First-principles data

- Co3Ni2 (space group R-3m): r2SCAN meta-GGA bulk modulus 218 GPa
- K3Li2CdF9 (space group P-3m1): r2SCAN meta-GGA magnetisation 0.12 T, spin polarisation at Fermi level -100 %
- La2Si3 (space group Cmcm): r2SCAN meta-GGA resistivity times mean free path along worst axis 44.0 ×10⁻¹⁶ Ω m², spin polarisation of current 1 %
- GaZr4S8 (space group R-3m): r2SCAN+rVV10 states at the Fermi level per eV per atom of its element (Ga 4s) 0.083, states at the Fermi level per eV per atom of its element (Ga 4p) 0.017, states at the Fermi level per eV per atom of its element (Zr 4d) 0.70, states at the Fermi level per eV per atom of its element (S 3p) 0.091
- Na3B5O9·H2O (space group Pca21): r2SCAN shifted to the HSE06 gap refractive index at long wavelengths 1.54, electronic permittivity 2.38, refractive index at 589 nm 1.55, birefringence at long wavelengths 0.007, birefringence at 589 nm 0.007, Abbe number 84
- KNa2MnCl6 (space group P1): r2SCAN+U+rVV10 formation energy -1.8 eV per atom
- C19H11Br2NO (space group P-1): r2SCAN+rVV10 energy above hull 252 meV/atom, cohesive energy 5.39 eV/atom, density 1.90 g/cm³
- Ti3TaNb4 (space group Immm): r2SCAN meta-GGA site moments (Ta) 0.03 μB
- BaPtAs2 (space group Cmcm): r2SCAN meta-GGA absorption of a small sphere in water (400 to 700 nm) 21 μm²/μm³, absorption of a small sphere in water (700 to 1350 nm) 7.0 μm²/μm³
- CeAl2CmO6 (space group Imm2): HSE06 hybrid DFT calculated band gap 3.4 eV
- LaYRhGe (space group Amm2): r2SCAN meta-GGA elastic constant (C44) 35.5 GPa, elastic constant (C55) 41.0 GPa, elastic constant (C66) 40.5 GPa
- CaIr2Sb2 (space group P4/nmm): r2SCAN meta-GGA colour CIELAB (L*) 74, colour CIELAB (a*) 6, colour CIELAB (b*) 12, colour CIELAB (C*) 14
- NaBa3OsO6 (space group R-3c): r2SCAN shifted to the HSE06 gap refractive index at long wavelengths 2.08, electronic permittivity 4.32, refractive index at 589 nm 2.18, birefringence at long wavelengths 0.021, birefringence at 589 nm 0.051, Abbe number 8.8
- monoclinic cobalt monogermanide: r2SCAN meta-GGA elastic constant (C11) 246 GPa, elastic constant (C12) 117 GPa, elastic constant (C13) 93.0 GPa, elastic constant (C22) 320 GPa, elastic constant (C23) 121 GPa, elastic constant (C33) 337 GPa
- V2CrPd6 (space group Fmmm): r2SCAN meta-GGA quadrupole coupling size (Cr) 2.67 MHz, highest NQR line (Cr) 1.34 MHz
- C10H12Br10S8 (space group P-1): r2SCAN+rVV10 distance to the next valence band 0.01 eV